Simulation summary

Within DFT (r2SCAN), tetragonal Zn₂SnGeAs₄ (space group I4̄) (remark: signs depend on the cell's orientation) is found to have a piezoelectric stress coefficient (e14) of 0.09 C/m², a piezoelectric stress coefficient (e15) of -0.02 C/m², a piezoelectric stress coefficient (e31) of -0.01 C/m² and a piezoelectric stress coefficient (e36) of 0.14 C/m². tetragonal chromium oxide (Cr₃O₄) (space group I4₁/amd) was studied in r2SCAN+U, where its vibrational free energy (50 K) equals 72 meV/atom, its vibrational free energy (100 K) equals 71 meV/atom, its vibrational free energy (200 K) equals 65 meV/atom, its vibrational free energy (298 K) equals 52 meV/atom, its vibrational free energy (600 K) equals -23 meV/atom and its vibrational free energy (1000 K) equals -178 meV/atom.